ZnCoAl4O8 (zinc cobalt aluminum oxide) (F-43m)
functional: r²SCAN+U
formation energy from the elements: -2.91 eV per atom

TeSO4 (Cc)
functional: r2SCAN
remark: signs depend on the cell's orientation
e31: -0.97 C m⁻²
e32: -0.04 C m⁻²
e33: -0.17 C m⁻²
e35: -1.49 C m⁻²

PdTiTeO6 (P-31c), calculated at 600 K
functional: r2SCAN
frequency at 50% cumulative lattice thermal conductivity: 65 cm-1
frequency at 90% cumulative lattice thermal conductivity: 176 cm-1

MgCd2Se2S (Cmc21), S 2p core level, reference: 2H-TaS2, in space group 194
functional: r2SCAN
binding energy relative to the valence band maximum: 160.54 eV
shift in binding energy: -0.27 eV
initial-state contribution to the binding energy shift: -1.09 eV
final-state contribution to the core-level shift: 0.82 eV

Mg2SiO4 (P-3m1)
functional: r2SCAN
α_e: 2.06
stabilisation energy of the electron polaron: 168 meV
polaron mass for electrons: 0.63 mₑ
hole polaron coupling constant (Froehlich alpha): 6.32
mean energy of the longitudinal polar phonons: 79 meV

zirconia (P42/nmc), Zr 3d core-level photoemission, reference: zirconium, in space group 194
functional: r2SCAN
binding energy relative to the valence band maximum: 179.50 eV
shift in binding energy: 0.70 eV
initial-state contribution to the binding energy shift: -1.37 eV
final-state contribution to the core-level shift: 2.07 eV

CuScSnS4 (copper scandium tin sulfide) (Imma), calculated at 300 K
functional: r2SCAN
50% thermal conductivity accumulation frequency at 100 nm grain size: 54 cm-1
90% thermal conductivity accumulation frequency at 100 nm grain size: 167 cm-1

Fe3TeO8 (P2)
functional: r²SCAN+U
spontaneous polarization: 102 μC/cm²
upper bound on the polarization switching barrier: 226 meV atom⁻¹